Computed values

[AM05] rutile VO₂, neutral vanadium vacancy, 24-site supercell, μ_O at the O-rich limit (remark: doubtful: it includes the strain energy of another functional's geometry): defect formation energy = -2.75 eV
[LDA] MgGa₂GeN₄ (I4̄), neutral Ge vacancy, 40-atom supercell, elemental reference states (remark: doubtful: it includes the strain energy of another functional's geometry): defect formation energy = 9.49 eV
[LDA] ZrCo₂ (Fd3̄m), neutral Co vacancy, 24-site supercell, μ_Zr at the Zr-rich limit (remark: doubtful: it includes the strain energy of another functional's geometry): defect formation energy = 2.10 eV
[PBEsol] Y₃Sc₂InN₆ (P2/m), neutral Y vacancy (site 1 of 2), 24-atom supercell, elemental reference states: defect formation energy = 9.20 eV
[PBE+D3(BJ)] pilsenite (Bi₄Te₃), neutral Te vacancy (3-fold site), 28-site supercell, μ_Te at the Te-rich limit: defect formation energy = 1.85 eV
[LAK] Ge₂SeTe (P3m1), neutral Ge vacancy (site 6 of 6), 36-atom supercell, elemental reference states (remark: doubtful: it includes the strain energy of another functional's geometry): defect formation energy = 0.13 eV
[r2SCAN] La₂Pd₂Cd (P4/mbm), neutral Cd-on-Pd antisite defect, 30-atom supercell, elemental reference states (remark: doubtful: it includes the strain energy of another functional's geometry): defect formation energy = 1.55 eV
[PBE] CuBiOTe (P4/nmm), neutral Te-on-Bi antisite defect, 32-atom supercell, elemental reference states: defect formation energy = 2.08 eV
[PBEsol] GaAlP₂ (P4̄m2), neutral Ga interstitial, 32-atom supercell, elemental reference states: defect formation energy = 3.32 eV
[BLYP+D3] Ga₃AlO₆ (Cm), neutral Al vacancy, 40-atom supercell, elemental reference states (remark: doubtful: it includes the strain energy of another functional's geometry): defect formation energy = 12.62 eV
[r2SCAN] HfNbS₄ (P3̄m1), neutral S vacancy (next to 3 Nb), 24-atom supercell, elemental reference states (remark: doubtful: it includes the strain energy of another functional's geometry): defect formation energy = 2.31 eV
[PBE] TaNbC₂ (P6̄m2), neutral Nb vacancy, 32-atom supercell, elemental reference states: defect formation energy = 6.12 eV
[PBEsol] Li₄Mg₂SiSn (Cmm2), neutral Li vacancy (site 1 of 5), 32-atom supercell, elemental reference states: defect formation energy = 0.22 eV
[PET-OMat-S+D3(BJ) (machine-learned potential)] SnC (P6₃mc), neutral Sn vacancy (site 1 of 3), 36-site supercell, μ_Sn at the Sn-rich limit: defect formation energy = 6.46 eV
[PBE] CuInPI (I2₁2₁2₁), neutral P vacancy, 32-atom supercell, elemental reference states (remark: doubtful: it includes the strain energy of another functional's geometry): defect formation energy = 0.87 eV
[PET-OMat-S (machine-learned potential)] rock-salt LaSe (Fm3̄m), neutral Se vacancy, 32-site supercell, μ_Se at the Se-rich limit: defect formation energy = 4.52 eV
[PBE] Ta7Nb (Im-3m), neutral Nb vacancy, 32-atom cell, Ta-rich: defect formation energy = 3.01 eV
[SevenNet-l3i5 (machine-learned potential)] YSc₂N₃ (P4/mmm), neutral Y-on-Sc antisite defect (site 2 of 3), 48-atom supercell, elemental reference states: defect formation energy = 0.49 eV
[LDA] CdZnS₂ (P3m1), neutral Cd vacancy (site 4 of 4), 48-atom supercell, elemental reference states (remark: doubtful: it includes the strain energy of another functional's geometry): defect formation energy = 4.23 eV
[LDA] HfSnO₄ (I4₁md), neutral Hf-on-Sn antisite defect, 24-atom supercell, elemental reference states (remark: doubtful: it includes the strain energy of another functional's geometry): defect formation energy = -6.29 eV
[PBEsol] Al2PSb (P3m1), neutral Al vacancy (next to 1 P and 3 Sb), 36-atom cell, from the pure elements (remark: doubtful): defect formation energy = 1.57 eV
[vdW-DF2] SnGeSSe₃ (P3m1), neutral Se vacancy (site 3 of 3), 24-atom supercell, elemental reference states (remark: doubtful: it includes the strain energy of another functional's geometry): defect formation energy = 0.09 eV
[MACE-MPA-0+D3(BJ) (machine-learned potential)] Na₅ReO₆ (C2/m), neutral Na vacancy (site 2 of 3), 36-atom supercell, elemental reference states: defect formation energy = 3.24 eV
[vdW-DF-cx] PtSeS (P3m1), neutral Pt vacancy (next to 6 S), 36-atom supercell, elemental reference states (remark: doubtful: it includes the strain energy of another functional's geometry): defect formation energy = 3.72 eV